{"formula": "4H-carborundum", "case": "pair made of Mg substituting for Si and a C self-interstitial, Si_k site, net magnetic moment 1 μB when the charge is -1 and 0 μB when it is -2", "xc": "r²SCAN", "remark": "from an extrapolated curve; such barriers missed their lab check, and real ones can be far lower", "classical hole capture barrier at charge -2 from the configuration coordinate diagram [eV]": 2.20}
{"formula": "alpha-quartz SiO2", "sg": "P3221", "case": "Ge on Si's site next to interstitial F, in its lowest form at each charge", "xc": "DD-r2SCAN", "remark": "not checked against measurements", "algebraically smallest eigenvalue of P_ij, the elastic dipole tensor, in the -1 charge state with E_F at the valence-band edge (positive if the crystal expands) [eV]": 0.7, "middle principal elastic dipole moment at charge -1, Fermi level at VBM (sign convention: positive expands the crystal) [eV]": 5.8, "P_max(q = -1, E_F = E_VBM), largest eigenvalue of the elastic dipole tensor (positive = expansion) [eV]": 9.3}
{"formula": "the reaction SiH2I* → SiH2* + I* on Co/Si-terminated CoSi2(110)", "xc": "harmonic transition-state theory on rev-vdW-DF2", "remark": "this method missed its lab check on barriers", "log10 k_fwd (s⁻¹) at 200 °C": 12.2, "log10 k_fwd (s⁻¹) at 300 °C": 12.3, "log10 k_fwd (s⁻¹) at 400 °C": 12.3, "lg(k_rev/s⁻¹) at 300 °C, site-normalised, unit coverages": 9.7}
{"formula": "the reaction SiH3CH3* → CH3* + SiH3* on Si-terminated tetragonal MoSi2(112) precovered with 6.5 Br per nm²", "case": "1.24 nm² cell", "xc": "r2SCAN+rVV10//rev-vdW-DF2", "remark": "the same calculation in rev-vdW-DF2 missed its lab check on clean surfaces' barriers; the surface itself rearranges; the layer rearranges into a higher form than its reference, and a lower one may exist; the layer has a lower arrangement that the search missed", "activation energy of the reverse reaction from the separately adsorbed products [eV]": 2.70}
{"formula": "amorphous mixed oxide of indium, gallium and zinc in the atomic proportions 3:1:1", "case": "hydroxyl's O at interstitial H (charge -1; with two electrons trapped on metals)", "xc": "r2SCAN ΔSCF", "remark": "a learned potential made the glass; most sites may ionize in a larger cell; some sites aren't minima in HSE06; most sites include a lasting rearrangement of the glass; most sites are probably less stable than at charge +1", "1σ of the O 1s CLS (N = 33 sites) [eV]": 0.50}
{"formula": "the reaction NiCl2* → NiCl* + Cl* on Ni/Si-terminated NiSi(111) precovered with 5.2 I per nm²", "case": "1.16 nm² cell", "xc": "optB88-vdW//rev-vdW-DF2", "remark": "the same calculation in rev-vdW-DF2 missed its lab check on clean surfaces' barriers; the layer rearranges into a higher form than its reference, and a lower one may exist; the barrier may be too high, as the path starts above the reactants' lowest state; the saddle has no imaginary mode on a rigid slab; the saddle is mainly another motion than the bond's breaking", "activation energy of the reverse reaction from the separately adsorbed products [eV]": 1.05}
{"formula": "defective monolayer MoS2 (one top-layer V_S per 16 top S sites)", "case": "etch step XeF2(g) → F (held as an anion, near the surface but with no covalent bond to it) + F (on 3 Mo) + Xe (near the surface, with no covalent bond to it) (XeF2 breaking its Xe-F bond), cell area 1.40 nm²", "xc": "r2SCAN+rVV10", "Δμ_z per cell (surface with adsorbed products − initial surface, z pointing out of the surface) [e Å]": -1.03}
{"formula": "the reaction SiH3N(CH3)2* → SiH2N(CH3)2* + H* on Si-terminated tetragonal WSi2(112) precovered with 12.9 O per nm²", "case": "1.24 nm² cell", "xc": "RPBE//rev-vdW-DF2", "remark": "the surface itself rearranges; may include a further rebuilding of the surface; any barrier to entering the layer is left out", "E_TS relative to the gas-phase reactant [eV]": 1.29}